Simulation summary

Q: What does r2SCAN+rVV10 give for RbK2Tl3I6 in C2/m?
A: The 6p-projected electron count per Tl site in the occupied bands is 0.9, the 5p-projected electron count per I site in the occupied bands is 5.5 and the band center ε_5p − E_VBM of occupied I states is -1.15 eV.

Q: What does r²SCAN give for ScTaNi4Al2 in P4/mmm?
A: The 3d-projected electron count per Sc site in the occupied bands is 2.0, the occupied Sc 3d band center relative to the Fermi level is -2.63 eV, the 5d-projected electron count per Ta site in the occupied bands is 4.1, the occupied Ta 5d band center relative to the Fermi level is -3.30 eV, the 3d-projected electron count per Ni site in the occupied bands is 8.9 and the occupied Ni 3d band center relative to the Fermi level is -2.32 eV.

Task: estimate the r²SCAN result for BaMg2Zn6 in Immm.
Answer: 5p-projected electron count per Ba site in the occupied bands 6.0, occupied Ba 5p band center relative to the Fermi level -13.85 eV, 3d-projected electron count per Zn site in the occupied bands 10 and occupied Zn 3d band center relative to the Fermi level -7.52 eV

Task: estimate the r²SCAN result for LaRhIrSnP in P4/nmm.
Answer: 3p-projected electron count per P site in the occupied bands 3.5 and occupied P 3p band center relative to the Fermi level -4.04 eV

Q: What does r²SCAN give for Ni₄Cu₃Ga₂ in P-3m1?
A: The 3d-projected electron count per Ni site in the occupied bands is 8.9, the occupied Ni 3d band center relative to the Fermi level is -1.82 eV, the 3d-projected electron count per Cu site in the occupied bands is 9.7, the occupied Cu 3d band center relative to the Fermi level is -3.14 eV, the 4s-projected electron count per Ga site in the occupied bands is 1.3 and the occupied Ga 4s band center relative to the Fermi level is -7.61 eV.

Task: estimate the r²SCAN result for Ni₃RuGe₂ in Pmc2₁.
Answer: 3d-projected electron count per Ni site in the occupied bands 8.9, occupied Ni 3d band center relative to the Fermi level -1.93 eV, 4d-projected electron count per Ru site in the occupied bands 7.5, occupied Ru 4d band center relative to the Fermi level -2.53 eV, 4s-projected electron count per Ge site in the occupied bands 1.4 and occupied Ge 4s band center relative to the Fermi level -9.87 eV

Q: What does r2SCAN+rVV10 give for Tl₂PuGeTe₄ in P2/m?
A: The 4s-projected electron count per Ge site in the occupied bands is 1.9, the occupied Ge 4s band center relative to the Fermi level is -6.81 eV, the 4p-projected electron count per Ge site in the occupied bands is 2.0, the 5s-projected electron count per Te site in the occupied bands is 1.7, the occupied Te 5s band center relative to the Fermi level is -10.71 eV and the 5p-projected electron count per Te site in the occupied bands is 4.2.

Q: What does r²SCAN give for K₃Mg₂HgF₉ in P-3m1?
A: The 3p-projected electron count per K site in the occupied bands is 6.0, the band center ε_3p − E_VBM of occupied K states is -10.54 eV, the 5d-projected electron count per Hg site in the occupied bands is 9.9, the band center ε_5d − E_VBM of occupied Hg states is -3.49 eV, the 2p-projected electron count per F site in the occupied bands is 5.8 and the band center ε_2p − E_VBM of occupied F states is -1.99 eV.

Q: What does r²SCAN give for Mg₃Co₂Ga₇ in C2/c?
A: The 3d-projected electron count per Co site in the occupied bands is 8.1, the occupied Co 3d band center relative to the Fermi level is -1.78 eV, the 4s-projected electron count per Ga site in the occupied bands is 1.2, the occupied Ga 4s band center relative to the Fermi level is -6.63 eV, the 4p-projected electron count per Ga site in the occupied bands is 2.4 and the occupied Ga 4p band center relative to the Fermi level is -3.74 eV.

Q: What does r2SCAN+rVV10 give for CsK2Cd2Cl7 in I4/mmm?
A: The 5p-projected electron count per Cs site in the occupied bands is 6.0, the band center ε_5p − E_VBM of occupied Cs states is -5.95 eV, the 3p-projected electron count per K site in the occupied bands is 6.0, the band center ε_3p − E_VBM of occupied K states is -11.55 eV, the 4d-projected electron count per Cd site in the occupied bands is 10 and the band center ε_4d − E_VBM of occupied Cd states is -6.61 eV.

Task: estimate the r²SCAN result for La3BC2Br2 in Pnma.
Answer: 5d-projected electron count per La site in the occupied bands 1.8, occupied La 5d band center relative to the Fermi level -3.22 eV, 4f-projected electron count per La site in the occupied bands 0.2, occupied La 4f band center relative to the Fermi level -2.78 eV, 2p-projected electron count per B site in the occupied bands 2.3 and 2p-projected electron count per C site in the occupied bands 3.2

Task: estimate the r2SCAN+rVV10 result for K₂PbHfTe₄ in P2/m.
Answer: 5s-projected electron count per Te site in the occupied bands 1.8, band center ε_5s − E_VBM of occupied Te states -10.81 eV, 5p-projected electron count per Te site in the occupied bands 4.7 and band center ε_5p − E_VBM of occupied Te states -2.26 eV

Q: What does r2SCAN+U give for Cu2Ti3Sb(PO4)6 in R3?
A: The 3d-projected electron count per Cu site in the occupied bands is 9.9, the band center ε_3d − E_VBM of occupied Cu states is -1.44 eV, the 3d-projected electron count per Ti site in the occupied bands is 1.9, the band center ε_3d − E_VBM of occupied Ti states is -5.86 eV, the 5s-projected electron count per Sb site in the occupied bands is 0.7 and the band center ε_5s − E_VBM of occupied Sb states is -13.15 eV.

Task: estimate the r²SCAN result for Pr₂Tl in Pmmn.
Answer: 5d-projected electron count per Pr site in the occupied bands 2.2, occupied Pr 5d band center relative to the Fermi level -1.17 eV, 6s-projected electron count per Tl site in the occupied bands 1.3, occupied Tl 6s band center relative to the Fermi level -6.54 eV, 6p-projected electron count per Tl site in the occupied bands 2.3 and occupied Tl 6p band center relative to the Fermi level -1.29 eV

Q: What does r2SCAN+rVV10 give for BaZr₄S₈ in R-3m?
A: The 5p-projected electron count per Ba site in the occupied bands is 6.0, the occupied Ba 5p band center relative to the Fermi level is -13.94 eV, the 4d-projected electron count per Zr site in the occupied bands is 2.7, the 3p-projected electron count per S site in the occupied bands is 4.7 and the occupied S 3p band center relative to the Fermi level is -3.98 eV.

Q: What does r²SCAN give for ScTi2Ga2 in P4/mbm?
A: The 3d-projected electron count per Sc site in the occupied bands is 1.8, the occupied Sc 3d band center relative to the Fermi level is -1.20 eV, the 3d-projected electron count per Ti site in the occupied bands is 2.9, the occupied Ti 3d band center relative to the Fermi level is -1.18 eV, the 4s-projected electron count per Ga site in the occupied bands is 1.2 and the occupied Ga 4s band center relative to the Fermi level is -6.63 eV.